* K2LiScBr6 (P4/mcc): LDA (remark: doubtful) mean electron mass 2.04 m_e